r2SCAN+rVV10 gives BaPd$_2$Sb$_2$ (I4/mmm) a magnetization M of 0.00 Bohr magnetons per atom.